Calculated properties

## FeCu2K3Cl9 (P-3m1, No. 164)
r2SCAN+U results
mean atomic volume: 23 Å^3/atom

## Al2Au6Zr (P-3m1, No. 164)
r2SCAN results
mean atomic volume: 18 Å^3/atom

## Ir2GaBa5O11 (Pnma, No. 62)
r2SCAN results
mean atomic volume: 16 Å^3/atom

## PdNaCl4 (P2_1/c, No. 14)
r2SCAN+rVV10 results
mean atomic volume: 23 Å^3/atom